DFT results

Compound & Space group & Case & Functional & Remark & Result \\
\hline
Zn$_{2}$CrN$_{3}$ & Cmc2$_{1}$ & - & DFT-r2SCAN & - & V/N 11 A^3/atom \\
Al$_{2}$B$_{5}$ & C2/m & - & DFT-r2SCAN & - & V/N 9 A^3/atom \\
Zn6FeRhO9 & P63/mmc & - & r²SCAN+U & - & maximum atomic magnetic moment μ$_{max}$ 3.75 Bohr magnetons; μ_0M_s 0.00 T; min(E$_{non}$-FM) − E$_{FM}$ -227 meV per magnetic atom \\
W$_{4}$Fe$_{2}$Ge & I4/mmm & - & DFT-r2SCAN & - & maximum atomic magnetic moment μ$_{max}$ 2.70 Bohr magnetons; μ_0M_s 0.59 T; abs(P(E$_{F}$)) 26 %; min(E$_{non}$-FM) − E$_{FM}$ 17 meV per magnetic atom \\
Nb$_{2}$Mo$_{2}$C$_{3}$ & C2/m & - & DFT-r2SCAN & - & formation energy per atom -0.4 eV/atom \\
Ca$_{2}$V$_{3}$O$_{8}$ & C2/m & - & r²SCAN+U & the magnetic order is undecided & maximum atomic magnetic moment μ$_{max}$ 0.81 Bohr magnetons; μ_0M_s 0.22 T; min(E$_{non}$-FM) − E$_{FM}$ 0.0 meV per magnetic atom \\
GaRuO$_{4}$ & P-42$_{1}$m & - & DFT-r2SCAN & - & theoretical density 6.30 g cm⁻³; E$_{hull}$ (compound itself excluded from the hull) 6 meV per atom; cohesive energy per atom 4.88 eV/atom \\
Co$_{3}$TiS$_{5}$ & C2/m & - & r²SCAN+rVV10 & - & theoretical density 4.65 g cm⁻³; E$_{hull}$ (compound itself excluded from the hull) 35 meV per atom; cohesive energy per atom 4.74 eV/atom; DOS(E$_{F}$) 0.27 per eV per atom \\
Ac$_{2}$O$_{2}$Se & I4/mmm & (103) slab & r²SCAN+rVV10 & - & VBM depth below vacuum 4.0 eV \\
SrVO$_{3}$F & Pnma & - & DFT-r2SCAN & - & formation energy per atom -3.1 eV/atom \\
TbFe4Si2 & Pnnm & spin-unpolarized & DFT-r2SCAN & - & theoretical density 8.01 g cm⁻³; DOS(E$_{F}$) 1.426 per eV per atom \\
Co2NaSe2 & I4/mmm & - & DFT-r2SCAN & - & maximum atomic magnetic moment μ$_{max}$ 2.19 Bohr magnetons; μ_0M_s 0.00 T; abs(P(E$_{F}$)) 0.00 %; min(E$_{non}$-FM) − E$_{FM}$ -8 meV per magnetic atom \\
MnAlO2(BO3) & P-1 & - & r²SCAN+U & - & theoretical density 4.25 g cm⁻³; E$_{hull}$ (compound itself excluded from the hull) 36 meV per atom \\
MnSnS$_{2}$ & Pnma & - & r²SCAN+rVV10 & - & V/N 23 A^3/atom \\
Co$_{2}$Be & I4/mcm & (112) slab & DFT-PBEsol & - & workfunction 4.7 eV \\
FePtAl$_{2}$ & Fm-3m & double counting: fixed, bands: pbesol, kelvin: 600 & PBEsol+DMFT at 600 K with a fixed double counting, paramagnetic & - & paramagnetic DMFT band gap 0.0 eV; DMFT mass enhancement 1/Z 2.00; Sommerfeld constant per formula unit calculated within DMFT 7.6 mJ/(mol K²); largest screened local moment along one axis from paramagnetic DMFT 0.60 Bohr magnetons; maximum DMFT instantaneous local moment √⟨m_z²⟩ 1.71 Bohr magnetons \\
In2AlO4 & C2/m & - & DFT-r2SCAN & - & theoretical density 4.89 g cm⁻³; E$_{hull}$ (compound itself excluded from the hull) 91 meV per atom; cohesive energy per atom 5.02 eV/atom \\
YSbO$_{3}$ & Pnma & - & DFT-HSE06 & - & calculated E$_{g}$ 3.5 eV \\
ScTi$_{3}$N$_{5}$ & Pbam & - & DFT-r2SCAN & - & V/N 10 A^3/atom \\
ZrWN$_{2}$ & C2/m & - & DFT-r2SCAN & - & V/N 11 A^3/atom \\
Li$_{3}$MnO$_{4}$ & P-43m & - & r²SCAN+U & - & V/N 10 A^3/atom \\
Ba$_{2}$LaRuNb$_{4}$O$_{15}$ & P4/mbm & double counting: following, bands: pbesol, kelvin: 600 & PBEsol+DMFT at 600 K & - & magnetic-ion share of the DMFT DOS at the gap edge where that share is smaller (0 if gapless or if a wide band sets the gap) 0.00 % \\
CaScSbS & P4/nmm & - & DFT-r2SCAN & - & theoretical density 4.08 g cm⁻³; E$_{hull}$ (compound itself excluded from the hull) 46 meV per atom; cohesive energy per atom 4.64 eV/atom; DOS(E$_{F}$) 0.07 per eV per atom \\
Li$_{6}$SrLa$_{4}$V$_{8}$O$_{24}$ & P2 & - & DFT-r2SCAN & - & theoretical density 5.26 g cm⁻³; E$_{hull}$ (compound itself excluded from the hull) 96 meV per atom; cohesive energy per atom 5.95 eV/atom \\
HgZnTe2 & P-4m2 & - & DFT-r2SCAN & - & calculated E$_{g}$ 0.5 eV \\
NbN & Fm-3m & (100) surface & DFT-r2SCAN & - & surface energy per unit area 1.2 J/m^2 \\
SrZnNiO3 & P21/m & - & r²SCAN+U & - & maximum atomic magnetic moment μ$_{max}$ 1.61 Bohr magnetons; μ_0M_s 0.00 T; min(E$_{non}$-FM) − E$_{FM}$ -10 meV per magnetic atom \\
Cu$_{3}$MgSi$_{4}$O$_{12}$ & P2$_{1}$/m & - & r²SCAN+U & - & maximum atomic magnetic moment μ$_{max}$ 0.74 Bohr magnetons; μ_0M_s 0.00 T; min(E$_{non}$-FM) − E$_{FM}$ -1.3 meV per magnetic atom \\
YMnTe3 & Pnma & - & r²SCAN+rVV10 & - & V/N 27 A^3/atom \\
Ga3ZrO6 & R-3m & - & DFT-r2SCAN & - & theoretical density 5.20 g cm⁻³; E$_{hull}$ (compound itself excluded from the hull) 260 meV per atom; cohesive energy per atom 5.39 eV/atom; DOS(E$_{F}$) 0.21 per eV per atom \\
Nb$_{4}$Fe$_{7}$Sn & P-3m1 & double counting: fixed, bands: r2scan, kelvin: 600 & r²SCAN+DMFT at 600 K with a fixed double counting, paramagnetic & - & paramagnetic DMFT band gap 0.0 eV; largest screened local moment along one axis from paramagnetic DMFT 0.67 Bohr magnetons; maximum DMFT instantaneous local moment √⟨m_z²⟩ 1.90 Bohr magnetons \\
ordered In$_{0.4}$Ga$_{0.6}$N & P2$_{1}$ & - & DFT-r2SCAN & - & formation energy per atom -0.4 eV/atom \\